HSE06 on r²SCAN geometries predicts that an O atom (bonded to 2 Ga and 1 Zn; 2.37 Å from the defect) at interstitial H (charge +1; as a hydroxyl; nearest metals Ga at 2.5 Å, In at 2.7 Å, Ga at 2.8 Å, Zn at 2.8 Å and In at 2.9 Å) in amorphous In-Ga-Zn-O (In:Ga:Zn = 2:2:1) (remark: such values missed their lab check; a learned potential made the glass) has a quadrupole coupling C_Q of ¹⁷O of 5.15 MHz.

TASK on r²SCAN geometries gives Si$_{3}$Ge (space group P-4m2) with substitutional P occupying 6.25% of the Ge sublattice (7.5×10²⁰ atoms/cm³) (ordered alloy phase, periodic dopants in the neutral charge state, undoped r2SCAN lattice vectors, spin-orbit effects omitted) (remark: not checked against measurements) a theoretical band gap of the undoped host of 0.757 eV.